DFT results

Calculations on B-doped wurtzite Al0.67Sc0.33N with B on 8.33% of cation sites ((0001)-oriented film at -2% biaxial strain, single Al28Sc16B4N48 special quasirandom structure, monodomain) with PBEsol (remark: not checked against measurements) yield an e33 of 1.70 C m⁻², an e31 of -0.79 C m⁻², an e15 of -0.38 C m⁻² and a substrate-clamped piezoelectric coefficient (e31,f) of -1.81 C m⁻². Calculations on V/N co-substituted polar orthorhombic HfO2, V at 3.12% of the cation sublattice and N at 1.56% of the anion sublattice (σ = 0, single SQS configuration, Hf31VO63N) with LDA (remark: not checked against measurements) yield a mean optical dielectric constant of 5.30.